When Al adatom layer on the (111) face of molybdenum (1.2 nm² cell) is calculated with rev-vdW-DF2 (remark: lies above a mixture of thinner and denser layers in rev-vdW-DF2), the electron work function at a surface coverage of 2.5 nm⁻² is 4.46 eV and the mean atoms-in-molecules (Bader) net charge per adsorbate at 2.5 per square nanometre is 0.42 e. When the clean Cu(111) surface after uptake of 9.1 F atoms/nm² (0.66 nm² cell) is calculated with rev-vdW-DF2//r2SCAN+rVV10 (remark: r2SCAN+rVV10 missed its lab check on level shifts), the Φ is 6.90 eV and the work-function difference, modified minus unmodified surface is 1.84 eV. We ran PBEsol on rescaled r2SCAN geometries on a freestanding (100) thin film (t = 1.16 nm) of iridium [Fm-3m] (6 atomic layers, with 6.7 N atoms/nm² adsorbed in an ordered layer on the top face) (remark: this method missed its lab check on elements' work functions) and found that its mean work function φ (upper and lower surfaces) is 5.62 eV. We ran rev-vdW-DF2 on adsorbed CO on the (10-11) surface of ruthenium (0.93 nm² cell) and found that its electron work function at a surface coverage of 9.7 nm⁻² is 6.85 eV, its mean atoms-in-molecules (Bader) net charge per adsorbate at 9.7 per square nanometre is -0.26 e, its electron work function at a surface coverage of 11.9 nm⁻² is 6.82 eV, its mean atoms-in-molecules (Bader) net charge per adsorbate at 11.9 per square nanometre is -0.21 e, its electron work function at a surface coverage of 15.1 nm⁻² is 7.14 eV and its mean atoms-in-molecules (Bader) net charge per adsorbate at 15.1 per square nanometre is -0.22 e. We ran rev-vdW-DF2 on Cl adatom layer on the (111) face of rhodium (1.01 nm² cell) and found that its electron work function at a surface coverage of 8.9 nm⁻² is 6.05 eV, its mean atoms-in-molecules (Bader) net charge per adsorbate at 8.9 per square nanometre is -0.34 e, its electron work function at a surface coverage of 10.9 nm⁻² is 6.06 eV, its mean atoms-in-molecules (Bader) net charge per adsorbate at 10.9 per square nanometre is -0.30 e, its electron work function at a surface coverage of 11.9 nm⁻² is 6.02 eV and its mean atoms-in-molecules (Bader) net charge per adsorbate at 11.9 per square nanometre is -0.29 e.